{"compound": "Al2Ga5P3Sb4", "space_group": "R3m", "system": "+3% equibiaxial strain in (0001)", "method": "HSE12s+SOC", "theoretical band gap [eV]": 0.00}
{"compound": "zinc blende mercury(II) telluride", "system": "+1% [111] uniaxial strain", "method": "SG4", "energy relative to the unstrained cell [meV/atom]": 0.540, "uniaxial stress, positive in tension [GPa]": 0.521}
{"compound": "AgTaCl6", "space_group": "R-3", "system": "at 1 GPa", "method": "TASK", "theoretical band gap [eV]": 2.69}
{"compound": "AgAuCaLa", "space_group": "F-43m", "method": "LDA", "volume [Å³/atom]": 23.8}